First-principles data

| Crystal | Symmetry | System | Functional | Remark | Result |
|---|---|---|---|---|---|
| vacancy of Se beside a vacancy of Se across the layer in free-standing monolayer GeSe (puckered) | - | - | DFT-HSE06 | the same atoms are lower as another defect; not checked against measurements | formation energy when neutral (from solid Se) 3.44 eV; formation energy when neutral (Ge-rich) 2.72 eV; formation energy when neutral (Se-rich) 3.44 eV |
| Th3P4-type La3Se4 | - | r2SCAN lattice parameters and atomic positions | LAK + Boltzmann transport with a constant mean free path | the same calculation in r2SCAN missed its lab check; without dispersion, so weakly bound layers or chains may lie too far apart | ordinary weak-field Hall coefficient at 295 K (negative if electron-like) -9.96 ×10⁻¹⁰ m³/C |
| LiNbO3 | R3c | LiNbO3-type structure, in shear on (11-20) along [1-100], other stresses relaxed | DFT-r2SCAN | - | strain normal to the plane (at 1.4% shear strain) 0.0 %; strain normal to the plane (at 3.5% shear strain) 0.1 %; strain normal to the plane (at 7% shear strain) 0.5 %; strain normal to the plane (at 10.5% shear strain) 1.1 %; strain normal to the plane (at 14% shear strain) 1.9 %; strain normal to the plane (at 15.8% shear strain) 2.3 % |
| Mn on W's site in free-standing monolayer 2H-WSe2 | - | - | DFT-HSE06 | such values missed their lab check | transition level above valence band (+1/0) 0.42 eV; transition level below conduction band (+1/0) 1.65 eV; transition level relative to the vacuum level (+1/0) -5.05 eV; transition level above valence band (0/-1) 1.37 eV; transition level below conduction band (0/-1) 0.71 eV; transition level relative to the vacuum level (0/-1) -4.11 eV |